Computed values

Task: estimate the rigid-ion Morse (force field) result for trigonal Mg3Zn5O8 (space group P3m1).
Answer: volume 11.8 Å³ per atom

Task: estimate the PBE+D3(BJ) result for HfSnS4 (space group C2/m).
Answer: volume 22.3 Å³ per atom

Task: estimate the PBEsol result for monoclinic TaVS5 (space group Pm) (pressure: 2.5 GPa).
Answer: volume 19.1 Å³ per atom

Q: What does PBE give for orthorhombic GeSb2S2Te2 (space group Imm2)?
A: The volume is 29.0 Å³ per atom.